Simulation summary

Crystal, Symmetry, System, Theory, Remark, Result
tetragonal Co2PdSc3 (110), P4/mmm, d_slab = 4.4 Å, PBEsol, -, net magnetization 0.00 μ_B/atom
tetragonal Cu3In (100), I4/mmm, d_slab = 5.7 Å, r²SCAN+SOC, -, calculated band-gap energy 0.00 eV
cubic AuTiZn2, F-43m, -, r²SCAN+SOC, doubtful: it includes the strain energy of another functional's geometry, ΔEf -0.30 eV/atom
tetragonal BiSb5Sr8, I-4, "neutral Bi-on-Sb antisite (site 1 of 2), calculated in a cell of 28 atoms", HSE06, -, density of electronic states g(E) within roughly 0.4 eV on either side of the Fermi level 0.637 states/eV per atom
triclinic Au8Ca2Sn, P-1, -, r²SCAN-L, -, density of electronic states g(E) within roughly 0.4 eV on either side of the Fermi level 0.341 states/eV per atom
ε-In2S3, -, "Te substitutional on In, 1 in every 16 substituted", r2SCAN, -, "unit-cell edge length a 6.629 angstrom; c-axis lattice parameter 17.88 angstrom; ⟨dNN⟩ (dopant site, 6-fold coordination) 2.690 angstrom; relative change in volume per atom 1.659 %"
Rb4Na2BiAs, C2/m, -, MACE-MPA-0 (machine-learned potential), -, transverse elastic wave velocity in the polycrystal 1.369 km/s; Debye temperature (elastic) 130.0 K
tetragonal Al5Ni, I4/mcm, "neutral Al-on-Ni antisite, calculated in a cell of 48 atoms", PBEsol, -, density of electronic states g(E) within roughly 0.4 eV on either side of the Fermi level 0.298 states/eV per atom
monoclinic CaO6RuSr2, P21/c, "Bi substitutional on Ru, 1 in every 4 substituted", PET-OMat-S (machine-learned potential), -, energy of substitution 0.85 eV
orthorhombic Fe3S4Tl2, Ibam, "Zn substitutional on Tl, Zn doping level: 12.5%", PBEsol, -, "unit-cell edge length a 5.060 angstrom; unit-cell parameter b 10.24 angstrom; c-axis lattice parameter 12.78 angstrom; ⟨dNN⟩ (dopant site, 18-fold coordination) 3.444 angstrom; relative change in volume per atom 0.182 %"
trigonal AsGa2In2Sb3 (11-20), P3m1, d_slab = 4.4 Å, MACE-MPA-0 (machine-learned potential), -, surface energy σ 0.31 J m-2
tetragonal Na4NpO5, I4/m, "N substitutional on O (6-fold site), 1 in every 15 substituted", r2SCAN, -, net spin magnetization integrated over the cell 2.001 μ_B; largest local spin magnetic moment μ_spin 1.256 μ_B
Al4Cr, -, "slab model of the (101) surface, t_film ≈ 12 Å, surface ∥ parent {215}_tet, Au replacing the outermost Al", HSEsol, doubtful, workfunction 4.55 eV
L10 AuCu, P4/mmm, "Co substituting for Cu, 1 in 16", HSE06, doubtful, spin polarization P close to the Fermi level -7.53 %
L-FMg2N, -, -, HSE06, -, calculated direct band gap 3.691 eV
Hg2Zn3SeTe4, R3m, "(11-20) surface, 6.5 Å film", HSE06, -, calculated band-gap energy 1.91 eV